Computed values

Zr2Cu2Ga3 [Cmcm, #63] was studied in r²SCAN, where its (ρλ)_max (worst transport axis) equals 48.4 ×10⁻¹⁶ Ω m².
Within r²SCAN, Ba5SrAg4 [C2/m, #12] is found to have a (ρλ)_max (worst transport axis) of 78.0 ×10⁻¹⁶ Ω m².
HfTi3Sn2C2 [P3m1, #156] was studied in r²SCAN, where its (ρλ)_max (worst transport axis) equals 30.2 ×10⁻¹⁶ Ω m².
Within r²SCAN, Fe5Co3 [Pmmm] is found to have a (ρλ)_max (worst transport axis) of 13.5 ×10⁻¹⁶ Ω m² and a transport spin polarization Pt of 90 %.
Within r²SCAN, YPd4Al8 [I4/mmm, #139] is found to have a (ρλ)_max (worst transport axis) of 18.6 ×10⁻¹⁶ Ω m².
SrAg2Zn [Pnma, #62] was studied in r²SCAN, where its (ρλ)_max (worst transport axis) equals 23.1 ×10⁻¹⁶ Ω m².
Within r²SCAN, Sc9MgIn2 [P4/mmm] is found to have a (ρλ)_max (worst transport axis) of 33.2 ×10⁻¹⁶ Ω m² and a transport spin polarization Pt of 18 %.
Gd3Mn2C6 [P6_3/m, #176] was studied in r²SCAN, where its (ρλ)_max (worst transport axis) equals 51.0 ×10⁻¹⁶ Ω m² and its transport spin polarization Pt equals 18 %.